DFT results

compound & case & theory & remark & C_Q (e²qQ/h) of ¹⁷O [MHz] \\
\hline
amorphous InGaZnO_x (In/Ga/Zn molar ratio 4/1/1) & O atom (bonded to 1 In and 2 Ga at 1.83 to 2.11 Å), quenched, defect-free, sample ID 2 & LAK on r²SCAN geometries & such values missed their lab check; a learned potential made the glass & 3.97 \\